DFT results

Br-loss channel forming TaCl⁻ in DEA to gaseous TaClBr | ωB97M-V//ωB97X-D3(BJ) (remark: not checked against measurements; includes a large, rough spin-orbit shift; a ground state's spin is unsure) | 0 K thermochemical limit for the reaction 3.03 eV
orthorhombic hafnium oxide (HfO2) (space group Pca2_1, No. 29), (N_O–v_O) defect complex, charge 0, spin 1/2, on the O site with 3 Hf at a mean 2.10 Å and the O site with 4 Hf at a mean 2.18 Å, about C1 symmetry, nucleus: O with 4 Hf at 2.13 to 2.29 Å, 2.13 Å from the atom with the most spin | r²SCAN on HSE06 geometries (remark: the electron may be partly the host's own; in a test radical the isotropic part was over 25% off the all-electron value) | ¹⁷O A_iso -15.2 MHz | ¹⁷O anisotropic hfi parameter (A∥ − a)/2 -2.23 MHz
gaseous Ru(CO)4(PMe3)⁻, doublet, anion of: tetracarbonyl(trimethylphosphine)ruthenium | ωB97X-D3(BJ) (remark: the ion is at best metastable) | highest CO ligand spin population (Hirshfeld) 0.68 | Hirshfeld spin density on the trimethylphosphine ligand 0.02
reactant complex for HfI4 + Si(OH)2(OSiH3)2 → Hf(OSi(OH)(OSiH3)2)I3 + HI in the gas phase, singlet; second reactant: a molecular model of a geminal silanol; surface modeled: silica | ωB97X-D3(BJ) | H-I bond distance (bond that forms during the reaction) 2.90 Å | Mayer bond order of the H–I bond formed in the reaction 0.00
Si52N56H16 supercell representing Si-rich amorphous SiN:H with 13 at% H, reaction Si-N + HF → Si-F + H-N of one molecule with one Si-N bond, one representative 1.71 Å bond, attacked Si coordinated by 1 H and 3 N, leaving N by 3 Si at 115° and 118° to that bond | transition-state theory on r²SCAN+rVV10 (remark: not checked against measurements; the glass is a bond-switching model; rough, as the saddle's unstable mode wasn't resolved; the attacked bond doesn't fully break; no tunnelling or back reaction) | common logarithm of the preexponential factor A in s⁻¹ (T = 900 °C, zero-point contribution included) 12.3
sublimation Cu2(C9H19N2O)2(s) → Cu2(C9H19N2O)2(g) (C9H19N2O has SMILES CCOC(=NC(C)C)[N-]C(C)C), 2 formula units per primitive cell of the P21/c molecular crystal | PBE0-D4//rev-vdW-DF2 (remark: the same calculation in rev-vdW-DF2 missed its lab check on differences between like compounds) | vibrationless sublimation energy Δ_subE at 0 K 133.2 kJ/mol | ΔH_subl at T = 298 K 129.0 kJ/mol | D4 dispersion contribution to the static sublimation energy 155.2 kJ/mol
atomic H adsorbed on Ru(0001) precovered with 2.9 tmm per nm², 1.02 nm² cell, tmm: trimethylenemethane | rev-vdW-DF2 | d(H_ads–Ru_surf), shortest 1.87 Å
TiN(111) with θ(O) = 1 at the next N sites and θ(H) = 1/3 on top of the O, H2 adsorbed, surface cell area 0.93 nm² | rev-vdW-DF2//r²SCAN+rVV10 (remark: not checked against measurements) | molecular adsorption energy (negative if bound) -0.08 eV
aqueous ligand substitution [NiF2(H2O)4] + F⁻ → [NiF3(H2O)3]⁻ + H2O | LC-ωPBE-D3(BJ)/SMD//B3LYP-D4 with no outer waters (remark: the same calculation in ωB97M-V/SMD missed its lab check; the method's mean absolute error on like measurements is 8.8 log units) | log10 of the association constant at 25 °C 6.9
STHs (O-O peroxide defect, q = +2) in a-Ga-Zn-O (Ga/Zn = 1/1), residing within a few Å of oxygen at the upper edge of the valence band, initially bound to zinc at 1.90, 1.91 and 1.93 Å, EF at the bottom of the conduction band, relative to the film without defects | r²SCAN (remark: a learned potential made the glass; not checked against measurements, and a related check on crystals missed; one site in one model; the holes would rather be in the valence band) | formation energy at charge +2 3.90 eV
cubic Au (space group Fm-3m, No. 225), Cr substituting for Au at an intrinsic stacking fault (ISF) on (111) | r²SCAN (remark: not checked against measurements) | ΔE_seg (site adjacent to the fault plane, nearest position, negative = segregation favored) 0.038 eV | segregation energy at the lowest-energy site near the fault (negative = bound) 0.002 eV
dehydrogenation of Hacac* to acac* and H* over Ir(111), Hacac: acetylacetone (enol), acac: acetylacetonate | r²SCAN+rVV10//rev-vdW-DF2 (remark: not checked against measurements) | surface reaction energy ΔE, each adsorbate in its own cell -0.12 eV